{"compound": "a free-standing (-201) film of 4 cation layers cut from θ (C2/m) Al2O3", "system": "indexed on a 11.8 × 2.9 × 5.6 Å cell, bare", "method": "r²SCAN+rVV10", "remark": "not checked against measurements; the film left that phase as it relaxed, and what it became depends on the search", "⟨M–O⟩ bond length of 3-coordinated surface O atoms [Å]": 1.80, "average Bader charge of 3-fold coordinated surface O [e]": -1.64}
{"compound": "amorphous In-Ga-Zn oxide (In:Ga:Zn = 5:1:3)", "system": "Ga atom (bonded to 4 O; 3.06 Å from the defect) at interstitial H (charge -1; as H on metal; nearest metals Zn at 1.7 Å, Ga at 1.7 Å, Zn at 2.8 Å, Zn at 2.9 Å and Ga at 3.1 Å)", "method": "r2SCAN", "remark": "not checked against measurements; a learned potential made the glass; usually not the lowest form at this charge; includes a lasting rearrangement of the glass; without the cell's charged background, about 0.2 eV higher per unit of positive charge; with the core hole its sign may differ", "initial-state Ga 1s core-level binding energy shift relative to the Ga average in the defect-free film [eV]": -0.04, "Ga 1s binding energy shift without final-state effects, relative to the same atom in the absence of the defect [eV]": 0.07}
{"compound": "single Mo impurity atom in a borosilicate glass of composition four B to 15 Si", "system": "charge state q = +2, electron chemical potential at midgap, average over the cells' most stable sites", "method": "r²SCAN+rVV10 on r²SCAN geometries", "remark": "not checked against measurements; the glass is a bond-switching model", "insertion energy relative to bulk Mo [eV]": 5.46, "solution energy relative to a free Mo atom [eV]": -0.53}
{"compound": "adsorbed cyclopentadiene (C5H6) on Ir(211)", "method": "detailed balance with unit sticking on rev-vdW-DF2", "remark": "this method missed its lab check on binding energies", "lg(k_des/s⁻¹) at T = 200 °C": -16.3, "lg(k_des/s⁻¹) at T = 300 °C": -10.3, "lg(k_des/s⁻¹) at T = 400 °C": -6.1}
{"compound": "gas-phase dissociative ionization e⁻ + Hf(MeCp)(NMe2)3 → Hf(NMe2)3⁺ + MeCp + 2 e⁻", "method": "B2GP-PLYP-D3(BJ)//ωB97X-D3(BJ)", "remark": "not checked against measurements", "thermodynamic energy threshold E_thr at 0 K [eV]": 9.65}
{"compound": "the aqueous cleavage of the Si-F bond of Si(OH)F2-F by acid hydrolysis with H3O⁺", "system": "3 further explicit waters, etchant at 1 mol/L, associative path", "method": "r²SCAN-D4/SMD//B3LYP-D4", "remark": "this method missed its lab check; the change with temperature is unreliable; probably too high, as the hydronium must stay beside the bond", "per-bond log10 TST rate (rate in s⁻¹) for 1 M etchant at T = 80 °C": 0.9, "per-bond log10 TST rate (rate in s⁻¹) for 1 M etchant at T = 160 °C": 1.1}
{"compound": "39° asymmetrical (2 -1 2)//(3 -7 14) boundary in C11b-structured MoSi2", "method": "PBEsol", "remark": "not checked against measurements; a lower structure may exist", "grain boundary energy per unit area [J m-2]": 2.42}
{"compound": "cubic Cu", "space_group": "Fm-3m", "system": "tellurium on a copper site at a coherent twin boundary (CTB) on (111)", "method": "RPBE on r²SCAN geometries", "remark": "not checked against measurements", "ΔE_seg (site adjacent to the fault plane, nearest position, negative = segregation favored) [eV]": -0.066}
{"compound": "tetragonal (P42/nmc) HfO2 with Y on 6.25% of the cation sites and compensating vacancies on 1.56% of the O sites", "system": "clamped to the polar phase's (111) plane at +1% biaxial strain, in its own lowest orientation, one quasi-random Hf30Y2O63 cell", "method": "r2SCAN", "remark": "not checked against measurements; the tetragonal cell is distorted, and is tetragonal only on average", "shortest pseudocubic lattice parameter [Å]": 5.096, "intermediate edge length of the pseudocubic cell [Å]": 5.099, "longest pseudocubic lattice constant [Å]": 5.206}
{"compound": "Mo(C6H6)2 on (1×1)-H/Co(0001), H at fcc sites", "system": "not dissociated, surface concentration 1.19E14 cm-2", "method": "r²SCAN+rVV10", "closest nonbonded contact between adsorbate H and surface Co [Å]": 2.90}
{"compound": "KNa2", "space_group": "P63/mmc", "system": "r2SCAN structure", "method": "PBEsol + Boltzmann transport with a constant mean free path", "remark": "the same calculation in r2SCAN missed its lab check; a lower, magnetic state may exist", "ordinary Hall effect (OHE) coefficient in a weak a-axis magnetic field at 295 K (negative for electrons) [×10⁻¹⁰ m³/C]": -4.09, "low-field ordinary Hall coeff. (295 K, B ∥ c, n-type negative) [×10⁻¹⁰ m³/C]": -2.31, "orientation-averaged normal Hall coefficient at 295 K (low field, negative for n-type conduction) [×10⁻¹⁰ m³/C]": -3.50}
{"compound": "3C-SiC", "system": "Cu interstitial defect (Cu(i)), defect charge of +1", "method": "HSE06", "isotropic on-site force constant of Cu [eV/Å²]": 15.7}
{"compound": "bare Ru(0001)", "system": "reaction Ru(tmm)(CO)3 → C7H5O3Ru* + H* (by C-H scission; Ru(tmm)(CO)3 = tricarbonyl(trimethylenemethane)ruthenium) at a full inhibitor layer of trimethoxy(propyl)silane (bound by Si(nPr)(OMe)3 → SiC6H15O3* + ½ H2; 1.9 per nm²), 1.57 nm² cell, gas at 10 Pa", "method": "transition-state theory on r²SCAN+rVV10", "remark": "not checked against measurements; an unconfirmed saddle; the inhibitors move aside, over an unknown barrier; with estimated vibrations", "Arrhenius activation energy of the reaction from the adsorbed state at 250 °C [eV]": 0.55, "log10 of the forward prefactor in s⁻¹ at 250 °C, with the adsorbed state as the initial state": 12.5, "log10 k_fwd (k_fwd in s⁻¹, adsorbed reactant) at 250 °C": 7.2, "log10 of the rate constant of the reverse reaction in s⁻¹ at 250 °C": 6.0, "log10 γ (γ = reaction probability per collision) at 250 °C": -6.2}
{"compound": "an adlayer of atomic Si on Al-terminated θ-CuAl2(001)", "system": "1.46 nm² cell", "method": "RPBE//rev-vdW-DF2", "remark": "not checked against measurements; at best metastable in rev-vdW-DF2", "mean formation energy per adsorbate at 16.4 per nm², against SiH4(g) and H2(g) [eV]": 0.25, "mean formation energy per adsorbate at 17.8 per nm², against SiH4(g) and H2(g) [eV]": 0.31}
{"compound": "Cu_6 supported on the 0.5 ML (2×1) phase of O chemisorbed in the threefold hollows of W(110)", "system": "minimum-energy configuration found, non-reacted with the surface", "method": "PBEsol", "remark": "the same calculation in r2SCAN+rVV10 missed its lab check; a larger cell may hold a lower, longer shape; rests on an intact structure that is metastable against reacting with the surface", "per-atom dissociation energy of the supported cluster into isolated adatoms [eV]": 0.09, "energy required to detach a single atom from the cluster onto the bare surface as an isolated adatom [eV]": 0.06, "ΔE per atom relative to bulk metal [eV]": 0.80, "E_bind per atom, free-atom reference (positive = stable) [eV]": 3.28, "ΔE of fission into supported clusters of size 3 and 3 [eV]": -0.88}
{"compound": "fluorine-functionalized amorphous SiO2 at a coverage of 4.1 F/nm²", "system": "inhibitor layer of (dimethylamino)trimethylsilane (bound by SiMe3(NMe2) → SiC3H9* + C2H6N*, opening a bond of the surface), simulation cell cross-section 1.45 nm²", "method": "r²SCAN+rVV10", "remark": "this method missed its lab check on layers' densities and losses; one more molecule would fit; one patch of a glass that a learned potential made; sensitive to the site; the slab has a lower form; this layer may not form", "incremental reaction energy per molecule from 0 to 0.7 molecules per nm² [eV]": -2.30, "incremental reaction energy per molecule from 0.7 to 1.4 molecules per nm² [eV]": -0.69}
{"compound": "amorphous indium zinc oxide with an atomic In:Zn ratio of 1:3", "system": "Zn atom (neighbours O at 1.93, 1.94, 2.00 and 2.04 Å; nearest metal Zn at 2.99 Å; 4.14 Å from the defect) at an O vacancy holding two H (charge +1; as two H on metals; the missing O was bonded to 4 Zn; nearest metals Zn at 1.7 Å, Zn at 2.0 Å, Zn at 2.5 Å, Zn at 3.2 Å and Zn at 3.5 Å)", "method": "LAK on r²SCAN geometries", "remark": "a learned potential made the glass; the structure isn't a minimum in HSE06; the isotropic part lacks core polarization; this form is never the stable one in HSE06", "⁶⁷Zn Fermi contact coupling constant [MHz]": -12.1, "principal value of A(⁶⁷Zn) with the smallest magnitude [MHz]": -9.1, "intermediate-magnitude principal value of the ⁶⁷Zn hyperfine tensor [MHz]": -11.8, "principal value of A(⁶⁷Zn) with the largest magnitude [MHz]": -15.5}
{"compound": "wz-AlN with a cation-site Gd concentration of 25%", "system": "zero external stress, random alloy modelled by one Al36Gd12N48 SQS", "method": "r²SCAN+rVV10", "average Born effective charge of Al perpendicular to the c axis [e]": 2.62, "mean Born dynamical charge of Al along [0001] or [001] (c axis) [e]": 2.71, "average Born effective charge of Gd perpendicular to the c axis [e]": 3.21, "mean Born dynamical charge of Gd along [0001] or [001] (c axis) [e]": 3.41, "average Born effective charge of N perpendicular to the c axis [e]": -2.77, "mean Born dynamical charge of N along [0001] or [001] (c axis) [e]": -2.89}
{"compound": "the reaction RhO(acac)* → RhO* + acac* on Rh(211)", "system": "acac: acetylacetonate", "method": "r²SCAN+rVV10//rev-vdW-DF2", "remark": "the same calculation in rev-vdW-DF2 missed its lab check; the slab's lower magnetic state isn't used", "E_TS − E_IS, with the adsorbed reactant as initial state [eV]": 0.31}
{"compound": "MgAl2O4 spinel", "space_group": "Fd-3m", "system": "substitutional As on the O site (AsO), dopant-favourable growth limit, (Δμ_As, Δμ_O) = (-0.06, -4.78) eV with respect to the elements", "method": "r²SCAN with HSE06 band edges", "remark": "an unsure finite-size correction; not checked against measurements", "ΔE_f(q = +3) with the Fermi energy at the VBM [eV]": -3.04}
{"compound": "Si vacancy close to the interface of a Si0.75Ge0.25 epilayer pseudomorphically strained to Si(001)", "system": "d = 2.0 Å into Si from interface 1, 4 bonded Si neighbours", "method": "HSE06", "remark": "one site in one model; one charge is only metastable; a nearby site is lower; a lower state of another sort isn't counted; this method missed its lab check", "vertical CTL from q = +2 to q = +1 with respect to the Si0.75Ge0.25 VBM [eV]": -0.07, "E_relax after vertical transition (+2 → +1) [eV]": 0.17, "1D configuration coordinate offset ΔQ, charge states +2/+1 [amu^½ Å]": 4.6}
{"compound": "the aqueous cleavage of the Si-O bond of SiF3-OSi(OH)3 (a cluster model of SiO2) by HF2⁻", "system": "3 further explicit waters, etchant at 1 mol/L, an alternative to the lowest path found, associative path", "method": "ωB97M-V/SMD//B3LYP-D4", "remark": "this method missed its lab check", "Gibbs free energy of activation ΔG‡ at 25 °C for the greatest climb from the reactants or any previously reached minimum [kJ/mol]": 24.8}
{"compound": "transition structure of the gas-phase HfI4 + Si(OH)2(OSiH3)2 → Hf(OSi(OH)(OSiH3)2)I3 + HI reaction", "system": "singlet path; second reactant: a molecular model of a geminal silanol; surface modeled: silica", "method": "ωB97X-D3(BJ)", "remark": "another of the model's groups binds in the highest saddle, which may lie too low", "Hf-I distance (breaking bond) [Å]": 3.04, "Mayer bond order of the breaking Hf–I bond": 0.49, "H-O distance (breaking bond) [Å]": 1.50, "Mayer bond order of the breaking H–O bond": 0.16, "Hf-O distance (forming bond) [Å]": 2.09, "Mayer bond order of the developing hafnium–oxygen bond": 0.72}
{"compound": "BaCu2P4", "space_group": "Fddd", "system": "r2SCAN structure, axes a < b < c", "method": "LAK", "average Fermi velocity [×10⁵ m/s]": 3.85}
{"compound": "a-HfO2 slab with 6.7 surface OH per nm²", "system": "(cyclopentadienyl)tris(dimethylamido)zirconium adsorbed, supercell area 1.19 nm², p_gas = 10 Pa", "method": "transition-state theory on ωB97M-V//r²SCAN+rVV10", "remark": "not checked against measurements; includes a rearrangement of the surface; one patch of a glass that a learned potential made", "lg θ_eq for molecular adsorption at 250 °C, with no reactions considered": -1.3}
{"compound": "bcc Ta", "system": "substitutional Li dopant (LiTa)", "method": "PBEsol", "remark": "this method missed its lab check", "relaxation volume ΔV_rel [Å^3]": -3.0, "biaxial strain coefficient of the formation energy, (110) plane, tensile strain positive [meV/%]": 37, "∂E_form/∂ε for [100] uniaxial loading with free lateral relaxation, tensile strain positive [meV/%]": 10}
{"compound": "Si(111), with one CH3 on each top Si atom", "system": "recoil ejection of CH3 from the surface, recoil group: whole CH3, direction: outward normal, surface attachment: 1 C-Si bond, depth of group's C below highest atom: 0.40 Å, cell: 1.15 nm², temperature: 0 K", "method": "PBEsol on r²SCAN geometries", "remark": "the same calculation in r2SCAN missed its lab check on differences between elements' cohesive energies", "neutral CH3 removal energy at frozen geometry [eV]": 3.77}
{"compound": "cleavage of the Si–O bond by H3PO4 in water for the Si(OSiH3)3-OH cluster model of SiO2", "system": "3 extra explicit H2O, [etchant] = 1 M, associative alternative to the lowest pathway found", "method": "PBE0-D3(BJ)/SMD//B3LYP-D4", "remark": "this method missed its lab check", "Gibbs free energy of activation ΔG‡ at 25 °C for the greatest climb from the reactants or any previously reached minimum [kJ/mol]": 69.7}
{"compound": "amorphous gallium zinc oxide with an atomic Ga:Zn ratio of 5:1", "system": "O atom (neighbours Ga at 1.84 Å (which has 4 O), Ga at 1.88 Å (3 O), Ga at 1.93 Å (5 O); 2.98 Å from the defect) at an O vacancy (charge +1; the missing O was bonded to 3 Ga; nearest metals Ga at 1.7 Å, Ga at 1.8 Å, Ga at 2.3 Å, Ga at 3.4 Å and Ga at 3.4 Å)", "method": "HSE06 on r²SCAN geometries", "remark": "a learned potential made the glass; this form is never the stable one in HSE06", "s contribution to the local spin moment in the PAW sphere [electrons]": 0.007, "p component of the local spin magnetization in the PAW sphere [electrons]": 0.050}
{"compound": "excess Rb atom in non-crystalline Al2O3", "system": "E_F at midgap", "method": "r²SCAN+rVV10 on r²SCAN geometries", "remark": "not checked against measurements; a learned potential made the glass", "energetically favoured charge state [e]": 1}
{"compound": "tetragonal Nb5Pd4As4", "space_group": "I4/m", "system": "structure optimized with r2SCAN", "method": "HSE06", "average Fermi velocity [×10⁵ m/s]": 3.84}
{"compound": "porous low-k organosilicate glass (SiCOH) with two methyl groups per three Si atoms (simulated as Si27C18O45H54)", "system": "one NH3 molecule, static structure, most stable location in one simulation box, center-to-nearest-atom distance in undisturbed glass: 2.56 Å, shortest contact: H···O 2.30 Å", "method": "r²SCAN+rVV10", "remark": "the glass is a bond-switching model", "7th highest harmonic frequency of the guest (host atoms fixed) [cm^-1]": 290, "8th highest harmonic frequency of the guest (host atoms fixed) [cm^-1]": 200, "9th highest harmonic frequency of the guest (host atoms fixed) [cm^-1]": 140, "10th highest harmonic frequency of the guest (host atoms fixed) [cm^-1]": 90}